Simulation summary

W(CO)4 adsorbed on Si-terminated tetragonal WSi2(112) by rev-vdW-DF2 -> shortest W–Si bond length between adsorbate and surface 2.73 Å, shortest bond between an W atom of the adsorbate and an W atom of the surface 3.18 Å, shortest C–Si bond length between adsorbate and surface 1.89 Å, shortest C–W bond length between adsorbate and surface 2.12 Å, shortest O–Si bond length between adsorbate and surface 1.73 Å, longest W-C bond length in the adsorbate 2.33 Å
the reaction HCOOH* → HCO* + OH* on Rh(111) precovered with 6.0 CO per nm², 1.01 nm² cell by harmonic transition-state theory on optB88-vdW//rev-vdW-DF2 (remark: the same calculation in rev-vdW-DF2 missed its lab check on clean surfaces' barriers; the barrier may be too high, as the path starts above the reactants' lowest state; any barrier to entering the layer is left out) -> log10 of the probability of reaction per impinging gas molecule at 300 °C, provided the layer does not block it -1.5
otherwise hydrogen-terminated Si(001) 2x1 surface with rebonded SB-type steps, reaction C2H2(g) → C2H2* (addition to dangling bonds; one C atom bonds to each site) at two neighbouring rebonded atoms at a step's foot (bare Si and bare Si), 4.73 nm² slab cell by rev-vdW-DF2//r2SCAN+rVV10 (remark: not checked against measurements) -> energy change on going from the separated reactants to the product -3.30 eV
slab model of the orthorhombic Pca21 HfO2 (010) surface (free-standing, 6 cation layers), polar along c, each face carrying 3 H2O per 26 Å² surface cell by r2SCAN on r2SCAN+rVV10 geometries (remark: the same calculation in r2SCAN+rVV10 missed its lab check) -> specific surface energy (mean of both faces, relative to the crystal and free H2O at 0 K) -0.53 J/m2, [E(slab + n H2O) − E(bare slab) − n E(H2O)]/n -1.427 eV
Si(CH3)3(OC(CH3)(CHC(CH3)(O))) adsorbate on the (111) surface of iridium by optB88-vdW//rev-vdW-DF2 (remark: the same calculation in rev-vdW-DF2 missed its lab check on binding energies) -> harmonic Gibbs free energy of adsorption at 10 Pa and 200 °C -0.59 eV, harmonic Gibbs free energy of adsorption at 10 Pa and 300 °C -0.25 eV, harmonic Gibbs free energy of adsorption at 10 Pa and 400 °C 0.10 eV
gas-phase dissociation MoCl4(NCMe) → MoCl3(NCMe) + Cl, NCMe: acetonitrile by B2GP-PLYP-D3(BJ)//ωB97X-D3(BJ) (remark: not checked against measurements) -> bond dissociation energy at 0 K 3.54 eV
amorphous SiO2 with an OH coverage of 4.1 nm⁻², etch step (*O)2SiF2 + HF(g) + H2O(g) → (*O)SiF3 + *OH + H2O(g) (HF breaking the Si-O back bond, with H2O as the proton's relay; once the site has reacted with 1 HF), Si site with initial d(Si–F) = 1.57, 1.58 Å and d(Si–O) = 1.59, 1.61 Å, 1.45 nm² supercell by transition-state theory on RPBE//r2SCAN+rVV10 (remark: r2SCAN+rVV10 missed its lab check on barriers; one patch of a glass that a learned potential made; one site of one small amorphous model; the products lie above the transition state; the surface is metastable, as it has a lower form) -> log10 of the first-order rate constant in s⁻¹ for reaction of the adsorbed reactant at 25 °C -1.8, log10 of the first-order rate constant in s⁻¹ for reaction of the adsorbed reactant at 250 °C 3.7, log10 of the first-order rate constant in s⁻¹ for reaction of the adsorbed reactant at 600 °C 6.5
gaseous W(NMe2), name: (dimethylamido)tungsten by ωB97M-V without VV10//ωB97X-D3(BJ) -> magnitude of the dipole moment 2.08 D